Calculated properties

AlSb (aluminium antimonide) (space group No. 216), Ni_i center, neutral, defect concentration 1 × 10²⁰ cm⁻³
functional: HSE06 (partly with r2SCAN force constants) + T-matrix and Boltzmann transport
remark: the same calculation in r2SCAN missed its lab check
average phonon-defect scattering rate at 0.5 THz due to force-constant changes only: 0.012 ns⁻¹
average phonon-defect scattering rate at 1 THz due to force-constant changes only: 0.31 ns⁻¹
average phonon-defect scattering rate at 1.5 THz due to force-constant changes only: 6.7 ns⁻¹
average phonon-defect scattering rate at 2 THz due to force-constant changes only: 34 ns⁻¹
average phonon-defect scattering rate at 3 THz due to force-constant changes only: 30 ns⁻¹

gas-phase dissociative electron attachment e⁻ + FeCpCl(CO) → FeCp(CO)⁻ + Cl
functional: B2GP-PLYP-D3(BJ)//ωB97X-D3(BJ)
remark: not checked against measurements; a ground state's spin is unsure
thermochemical onset at 0 K: 2.63 eV